DFT results

1. third transition state in the aqueous cleavage of the B-O bond of B(OH)2-OB(OH)2 (a cluster model of B2O3) by HF with H3O⁺, 3 further explicit waters, etchant at 1 mol/L, its parts already together, associative path; at this point: B-O breaks: ωB97M-V/SMD//B3LYP-D4 B–O(leaving group) Wiberg bond index 0.26, IAO net charge q(B) of the central atom 1.01 e, charge of the departing O atom in the intrinsic atomic orbital basis -0.68 e
2. first transition state in the aqueous cleavage of the B-O bond of B(OH)2-OSi(OH)3 (a cluster model of borosilicate glass) by HCl, 3 further explicit waters, etchant at 1 mol/L, its parts already together, associative path; at this point: B-Cl forms: ωB97M-V/SMD//B3LYP-D4 B–O(leaving group) Wiberg bond index 0.91, IAO net charge q(B) of the central atom 0.87 e, charge of the departing O atom in the intrinsic atomic orbital basis -0.87 e, Wiberg bond order of the B–Cl bond being formed 0.33
3. second intermediate in the aqueous cleavage of the B-O bond of B(OH)2-OSi(OH)3 (a cluster model of borosilicate glass) by water (helped by H2SO4), 3 further explicit waters, etchant at 1 mol/L, its parts already together, associative path; at this point: adduct: ωB97M-V/SMD//B3LYP-D4 B–O(leaving group) Wiberg bond index 0.55, IAO net charge q(B) of the central atom 0.91 e, charge of the departing O atom in the intrinsic atomic orbital basis -0.78 e
4. first intermediate in the aqueous cleavage of the B-O bond of B(OH)2-OSi(OH)3 (a cluster model of borosilicate glass) by water (helped by H2PO4⁻), 3 further explicit waters, etchant at 1 mol/L, associative path; at this point: adduct: ωB97M-V/SMD//B3LYP-D4 B–O(leaving group) Wiberg bond index 0.81, IAO net charge q(B) of the central atom 0.90 e, charge of the departing O atom in the intrinsic atomic orbital basis -0.92 e
5. first transition state in the aqueous cleavage of the B-O bond of B(OH)F-OSi(OH)3 (a cluster model of borosilicate glass) by acid hydrolysis with H3O⁺, 3 further explicit waters, etchant at 1 mol/L, associative path; at this point: B-O forms: ωB97M-V/SMD//B3LYP-D4 B–O(leaving group) Wiberg bond index 0.94, IAO net charge q(B) of the central atom 1.02 e, charge of the departing O atom in the intrinsic atomic orbital basis -0.87 e, Wiberg bond order of the B–O bond being formed 0.27
6. first transition state in the aqueous cleavage of the B-O bond of B(OH)2-OSi(OH)3 (a cluster model of borosilicate glass) by two HF, 3 further explicit waters, etchant at 1 mol/L, its parts already together, associative path; at this point: B-F forms and H transfer: ωB97M-V/SMD//B3LYP-D4 B–O(leaving group) Wiberg bond index 0.88, IAO net charge q(B) of the central atom 0.94 e, charge of the departing O atom in the intrinsic atomic orbital basis -0.88 e, Wiberg bond order of the B–F bond being formed 0.30
7. second transition state in the aqueous cleavage of the B-O bond of B(OH)2-OSi(OH)3 (a cluster model of borosilicate glass) by HF with acetic acid, 3 further explicit waters, etchant at 1 mol/L, its parts already together, associative path; at this point: H transfer: ωB97M-V/SMD//B3LYP-D4 B–O(leaving group) Wiberg bond index 0.81, IAO net charge q(B) of the central atom 0.93 e, charge of the departing O atom in the intrinsic atomic orbital basis -0.90 e
8. first transition state in the aqueous cleavage of the B-O bond of B(OH)2-OB(OH)2 (a cluster model of B2O3) by acid hydrolysis with H3O⁺, 3 further explicit waters, etchant at 1 mol/L, associative path; at this point: B-O forms: ωB97M-V/SMD//B3LYP-D4 B–O(leaving group) Wiberg bond index 0.86, IAO net charge q(B) of the central atom 0.94 e, charge of the departing O atom in the intrinsic atomic orbital basis -0.72 e, Wiberg bond order of the B–O bond being formed 0.29
9. first transition state in the aqueous cleavage of the B-O bond of B(OH)2-OSi(OH)3 (a cluster model of borosilicate glass) by H2F3⁻, 3 further explicit waters, etchant at 1 mol/L, associative path; at this point: B-F forms and H transfer: ωB97M-V/SMD//B3LYP-D4 B–O(leaving group) Wiberg bond index 0.89, IAO net charge q(B) of the central atom 0.93 e, charge of the departing O atom in the intrinsic atomic orbital basis -0.88 e, Wiberg bond order of the B–F bond being formed 0.26
10. third transition state in the aqueous cleavage of the B-O bond of B(OH)2-OSi(OH)3 (a cluster model of borosilicate glass) by HF2⁻, 3 further explicit waters, etchant at 1 mol/L, associative path; at this point: B-O breaks and H transfer: ωB97M-V/SMD//B3LYP-D4 B–O(leaving group) Wiberg bond index 0.26, IAO net charge q(B) of the central atom 0.99 e, charge of the departing O atom in the intrinsic atomic orbital basis -0.86 e
11. the second intermediate in the aqueous cleavage of the B-O bond of B(OH)2-OPO(OH)2 (a cluster model of borophosphosilicate glass) by water (helped by H3PO4), 3 further explicit waters, etchant at 1 mol/L, associative path; at this point: adduct: ωB97M-V/SMD//B3LYP-D4 B–O(leaving group) Wiberg bond index 0.71, IAO net charge q(B) of the central atom 0.90 e, charge of the departing O atom in the intrinsic atomic orbital basis -0.86 e
12. second transition state in the aqueous cleavage of the B-O bond of B(OH)2-OPO(OH)2 (a cluster model of borophosphosilicate glass) by acid hydrolysis with H3O⁺, 3 further explicit waters, etchant at 1 mol/L, associative path; at this point: H transfer: ωB97M-V/SMD//B3LYP-D4 B–O(leaving group) Wiberg bond index 0.67, IAO net charge q(B) of the central atom 0.92 e, charge of the departing O atom in the intrinsic atomic orbital basis -0.86 e
13. the first transition state in the aqueous cleavage of the B-O bond of BF2-OSi(OH)3 (a cluster model of borosilicate glass) by acid hydrolysis with H3O⁺, 3 further explicit waters, etchant at 1 mol/L, associative path; at this point: B-O forms and H transfer: ωB97M-V/SMD//B3LYP-D4 B–O(leaving group) Wiberg bond index 1.02, IAO net charge q(B) of the central atom 1.16 e, charge of the departing O atom in the intrinsic atomic orbital basis -0.87 e
14. the first transition state in the aqueous cleavage of the B-O bond of [B(OH)2(OOH)-OH]⁻ by H2O2 (keeping its O-O bond), 3 further explicit waters, etchant at 1 mol/L, dissociative path; at this point: B-O breaks and H transfer: ωB97M-V/SMD//B3LYP-D4 B–O(leaving group) Wiberg bond index 0.26, IAO net charge q(B) of the central atom 0.92 e, charge of the departing O atom in the intrinsic atomic orbital basis -0.73 e
15. aqueous B(OH)F-OSi(OH)3, before any attack on the bond shown by the dash: ωB97M-V/SMD//B3LYP-D4 B–O(leaving group) Wiberg bond index 0.97, IAO net charge q(B) of the central atom 1.08 e, charge of the departing O atom in the intrinsic atomic orbital basis -0.88 e, highest occupied molecular orbital (HOMO) energy -11.726 eV, ε_LUMO (orbital may be diffuse) 0.464 eV
16. second transition state in the aqueous cleavage of the B-O bond of B(OH)2-OSi(OH)3 (a cluster model of borosilicate glass) by two HF, 3 further explicit waters, etchant at 1 mol/L, its parts already together, associative path; at this point: H transfer: ωB97M-V/SMD//B3LYP-D4 B–O(leaving group) Wiberg bond index 0.69, IAO net charge q(B) of the central atom 0.95 e, charge of the departing O atom in the intrinsic atomic orbital basis -0.88 e